Mg2Zn2Al [P4/mbm] was studied in N12 (remark: without LO-TO splitting), where its highest phonon wavenumber at q = 0 (without LO–TO splitting) equals 291 cm^-1.
Within SevenNet-0 (machine-learned potential), cubic HfRhNiSn [F-43m] (remark: without LO-TO splitting) is found to have a highest phonon wavenumber at q = 0 (without LO–TO splitting) of 147 cm^-1.
Within GGA-PBEsol, tetragonal VRh8 [I4/mmm] (remark: without LO-TO splitting) is found to have a highest phonon wavenumber at q = 0 (without LO–TO splitting) of 251 cm^-1.
Within GGA-PBEsol, Rb4Hg2O [C2/m] (remark: without LO-TO splitting) is found to have a highest phonon wavenumber at q = 0 (without LO–TO splitting) of 242 cm^-1.
tetragonal Hf4NbZn5 [P4/mmm] was studied in MACE-MPA-0 (machine-learned potential) (remark: without LO-TO splitting), where its highest phonon wavenumber at q = 0 (without LO–TO splitting) equals 178 cm^-1.
Within PET-MAD-S 1.6+D3(BJ) (machine-learned potential), orthorhombic InGaSSe [Pmn2_1] (remark: without LO-TO splitting) is found to have a highest phonon wavenumber at q = 0 (without LO–TO splitting) of 356 cm^-1.
tetragonal Zr2PdAl2 [P4/mbm] was studied in SevenNet-l3i5 (machine-learned potential) (remark: without LO-TO splitting), where its highest phonon wavenumber at q = 0 (without LO–TO splitting) equals 382 cm^-1.
GaAlSe3 [C2/m] was studied in rev-vdW-DF2 (remark: without LO-TO splitting), where its highest phonon wavenumber at q = 0 (without LO–TO splitting) equals 353 cm^-1.
Within r²SCAN, tetragonal SrAgIn2Sn [I4mm] (remark: without LO-TO splitting) is found to have a highest phonon wavenumber at q = 0 (without LO–TO splitting) of 170 cm^-1.
Within PET-OMat-S (machine-learned potential), rhombohedral Co2PtNi2 [R-3m] (remark: without LO-TO splitting) is found to have a highest phonon wavenumber at q = 0 (without LO–TO splitting) of 283 cm^-1.
tetragonal Ta5Mn4Rh [P4/mmm] was studied in GGA-PBEsol (remark: without LO-TO splitting), where its highest phonon wavenumber at q = 0 (without LO–TO splitting) equals 287 cm^-1.
Within GGA-PBEsol, Sc2SbTe [R-3m] (remark: without LO-TO splitting) is found to have a highest phonon wavenumber at q = 0 (without LO–TO splitting) of 224 cm^-1.
Within GGA-PBEsol, monoclinic Ag2HgSiSe3Te [Cm] (remark: without LO-TO splitting) is found to have a highest phonon wavenumber at q = 0 (without LO–TO splitting) of 391 cm^-1.
Within MACE-MPA-0 (machine-learned potential), tetragonal CrIr2Rh [I-4m2] (remark: without LO-TO splitting) is found to have a highest phonon wavenumber at q = 0 (without LO–TO splitting) of 198 cm^-1.
Within SevenNet-l3i5 (machine-learned potential), tetragonal CaRh2GaSi [I4mm] (remark: without LO-TO splitting) is found to have a highest phonon wavenumber at q = 0 (without LO–TO splitting) of 351 cm^-1.
InGaBP3 [Cm] was studied in GGA-PBEsol (remark: without LO-TO splitting), where its highest phonon wavenumber at q = 0 (without LO–TO splitting) equals 688 cm^-1.
orthorhombic MgHg2S3 [Cmc2_1] was studied in GGA-PBEsol (remark: without LO-TO splitting), where its highest phonon wavenumber at q = 0 (without LO–TO splitting) equals 342 cm^-1.
tetragonal Sc3RhGa2 [P4/mmm] was studied in GGA-PBEsol (remark: without LO-TO splitting), where its highest phonon wavenumber at q = 0 (without LO–TO splitting) equals 273 cm^-1.
cubic NiCuZnAl [F-43m] was studied in PET-OMat-S (machine-learned potential) (remark: without LO-TO splitting), where its highest phonon wavenumber at q = 0 (without LO–TO splitting) equals 284 cm^-1.
Within GGA-PBEsol, MnIr2Ni6 [P-1] (remark: not the ground state; without LO-TO splitting) is found to have a highest phonon wavenumber at q = 0 (without LO–TO splitting) of 272 cm^-1.
Within PET-OMat-S (machine-learned potential), Co3PtNi2 [I41/amd] (remark: without LO-TO splitting) is found to have a highest phonon wavenumber at q = 0 (without LO–TO splitting) of 259 cm^-1.
Within PET-OMat-S (machine-learned potential), Ba4CuZn [P4/mmm] (remark: without LO-TO splitting) is found to have a highest phonon wavenumber at q = 0 (without LO–TO splitting) of 98 cm^-1.
orthorhombic NbWMo2 [Immm] was studied in PET-OMAD-S (machine-learned potential) (remark: without LO-TO splitting), where its highest phonon wavenumber at q = 0 (without LO–TO splitting) equals 250 cm^-1.
monoclinic Sr2PbSnO6 [P2_1/c] was studied in GGA-PBEsol (remark: without LO-TO splitting), where its highest phonon wavenumber at q = 0 (without LO–TO splitting) equals 639 cm^-1.